crystal & system & method & remark & result \\
\hline
c-In₂O₃ & Mo_In, In site with 6 O ligands, mean bond length 2.19 Å, net spin moment 0 μB when the charge is +3 and 1 μB when it is +2 & HISS & such values missed their lab check & Franck–Condon energy E_FC in final charge state +3, from the ground-state geometry of initial charge state +2 1.00 eV; Huang-Rhys parameter for charge state +3, from the relaxed geometry of charge state +2 21; effective vibrational energy ħΩ of the charge +3 state along the +3/+2 configuration coordinate 43 meV; Franck–Condon energy E_FC in final charge state +2, from the ground-state geometry of initial charge state +3 1.04 eV; Huang-Rhys parameter for charge state +2, from the relaxed geometry of charge state +3 23; effective vibrational energy ħΩ of the charge +2 state along the +3/+2 configuration coordinate 42 meV \\
4H-SiC & F_C, 4H polytype, charge 0, spin 1/2, on the quasi-cubic site of C, about Cs symmetry, nucleus: F with 1 Si at 1.65 Å, part of the defect, 2.27 Å from the atom with the most spin & HSE06 & - & spin-up minus spin-down electron count in the atom's Voronoi cell 0.019 electrons; site-projected net spin of s character (PAW sphere) 0.002 electrons; p-orbital spin population in the atom's PAW sphere 0.006 electrons \\